Formula & Space group & Case & Functional & Remark & Surface formation energy [J m-2] & experiment \\
\hline
D022 VAl$_{3}$(100) surface & - & 9.4 Å thick layer & GGA-PBEsol & doubtful: it includes the strain energy of another functional's geometry & 2.08 & - \\
alpha-NaN$_{3}$(100) surface & - & 8.9 Å thick layer & LDA & doubtful: it includes the strain energy of another functional's geometry & 0.25 & - \\
Fe5Ni & Cmmm & (010) surface, 5.9 Å film & EAM (force field) & - & 1.61 & - \\
trigonal In$_{3}$GaN$_{3}$As(11$\bar{2}$0) surface & P3m1 & 5.4 Å thick layer & r²SCAN+rVV10 & doubtful: it includes the strain energy of another functional's geometry & 0.92 & - \\
tetragonal LiAuO(100) surface & I4/mmm & 4.6 Å thick layer & rev-vdW-DF2 & doubtful: it includes the strain energy of another functional's geometry & 1.68 & - \\
WC-type NbN & P-6m2 & (11-20) surface, 4.4 Å film & GGA-PBE & doubtful: it includes the strain energy of another functional's geometry & 2.91 & - \\
CsCl-type AuMg(110) surface & - & 13.8 Å thick layer & LDA (VWN) & doubtful: it includes the strain energy of another functional's geometry & 1.06 & - \\
MoP & P-6m2 & (11-20) surface, 8.0 Å film & LDA & - & 2.89 & - \\
orthorhombic NiSn(001) surface & Pnma & 8.7 Å thick layer & GGA-PBEsol & - & 1.20 & - \\
hexagonal ThHg$_{2}$(11$\bar{2}$0) surface & P6$_{3}$/mmc & 7.2 Å thick layer & GGA-PBEsol & - & 1.20 & - \\
orthorhombic Ag$_{2}$PdSn(100) surface & Pmmn & 9.4 Å thick layer & PET-OMAD-S (machine-learned potential) & - & 0.90 & - \\
tetragonal CoCuAl(100) surface & I4mm & 7.2 Å thick layer & r²SCAN & doubtful: it includes the strain energy of another functional's geometry & 2.42 & - \\
hexagonal ZrTiInN(11$\bar{2}$0) surface & P$\bar{6}$m2 & 4.8 Å thick layer & GGA-PBE & - & 1.56 & - \\
hexagonal TiSe(10$\bar{1}$0) surface & P6$_{3}$/mmc & 5.8 Å thick layer & PET-OMat-S (machine-learned potential) & - & 0.44 & - \\
orthorhombic Mg$_{2}$ZnO$_{3}$(001) surface & Immm & 4.5 Å thick layer & PBE+D3(BJ) & doubtful: it includes the strain energy of another functional's geometry & 2.62 & - \\
tetragonal Ta$_{2}$NbC$_{2}$Si(110) surface & I4mm & 8.7 Å thick layer & PET-OMat-S (machine-learned potential) & - & 1.57 & - \\
rhombohedral Zr$_{3}$C$_{2}$(0001) surface & R$\bar{3}$c & 8.0 Å thick layer & vdW-DF-C09 & doubtful: it includes the strain energy of another functional's geometry & 1.51 & - \\
BaCr2As2 & I4/mmm & (101) surface, 11.5 Å film & SevenNet-l3i5 (machine-learned potential) & not the ground state & 0.75 & - \\
orthorhombic ordered W$_{0.5}$Mo$_{0.5}$Si$_{2}$(100) surface & Cmmm & 6.7 Å thick layer & PET-OMat-S (machine-learned potential) & - & 2.05 & - \\
alpha-MoB$_{2}$(11$\bar{2}$0) surface & P6/mmm & 10.6 Å thick layer & SevenNet-0 (machine-learned potential) & - & 1.11 & - \\
zinc blende GaP(110) surface & F$\bar{4}$3m & 7.7 Å thick layer & PET-MAD-S 1.6+D3(BJ) (machine-learned potential) & - & 1.04 & surface energy 1.9 J/m² (zinc-blende, (110) face) \\
hexagonal ScAl$_{2}$P$_{3}$(11$\bar{2}$0) surface & P$\bar{6}$m2 & 7.2 Å thick layer & GGA-PBEsol & - & 1.09 & - \\
rhombohedral GaBSb$_{2}$(11$\bar{2}$0) surface & R3m & 8.0 Å thick layer & WC & doubtful: it includes the strain energy of another functional's geometry & 0.53 & - \\
orthorhombic NbMoAs$_{2}$(100) surface & Imm2 & 10.0 Å thick layer & GGA-PBE & doubtful: it includes the strain energy of another functional's geometry & 1.88 & - \\